* Si–N bond cleavage by OH⁻ at Si(NH2)2-NH in the Si(NH2)2NH(SiH2NH)3 ring (silicon nitride cluster model) in aqueous solution, 3 further explicit waters, etchant at 1 mol/L, an alternative to the lowest path found, associative path: PBE0-D3(BJ)/SMD//B3LYP-D4 (remark: this method missed its lab check; ωB97M-V's Si-N barriers are far below those from measured etch rates) overall free-energy barrier ΔG‡ (25 °C, largest climb from the reactants or any earlier minimum) 80.4 kJ/mol
* Sn silicate Sn-O scission by H2O2(aq) (cluster model SnF3-OSi(OH)3, no O-O scission), 3 further explicit waters, etchant at 1 mol/L, a path on which the metal first binds the new group: LC-ωPBE-D3(BJ)/SMD//B3LYP-D4 (remark: this method missed its lab check; the change with temperature is unreliable; the metal has fewer neighbors than in many solids, so may react far more easily than its film; the metal may hold too few waters; ωB97M-V's barriers on metals are below measured ones; forms with a further bridge, which can be much lower, were left out) log10 of the per-bond transition state theory rate in s⁻¹ at 80 °C in 1 M etchant 2.5
* rutile SnO2, selenium on the oxygen site, neutral, Se relaxed off the site, 1e20 defects/cm³: r2SCAN + T-matrix and Boltzmann transport (remark: this method missed its lab check) average rate of phonon scattering by defects at 1.5 THz from bond-stiffness changes alone 1.3 ns⁻¹, average rate of phonon scattering by defects at 2 THz from bond-stiffness changes alone 5.8 ns⁻¹, average rate of phonon scattering by defects at 3 THz from bond-stiffness changes alone 82 ns⁻¹, average rate of phonon scattering by defects at 4 THz from bond-stiffness changes alone 71 ns⁻¹, average rate of phonon scattering by defects at 6 THz from bond-stiffness changes alone 80 ns⁻¹, average rate of phonon scattering by defects at 8 THz from bond-stiffness changes alone 120 ns⁻¹
* monoclinic ZrO2 [P21/c, no. 14], gold on the zirconium site, net spin 0 μB at charge -1 and 1 μB at charge -2: HISS offset ΔQ of the potential energy curve minima for charge states -1 and -2 2.46 amu^½ Å, largest atomic displacement between the -1 and -2 charge states 0.17 angstrom